First-principles data

Crystal; Symmetry; Functional; Remark; ΔH_mix relative to Sr2Ge4Sb3As (Cm) and Sr2Pb4Sb3As (Cm) [meV atom⁻¹]
Sr2Pb3GeSb3As; Cm; LAK; doubtful: it includes the strain energy of another functional's geometry; -0.153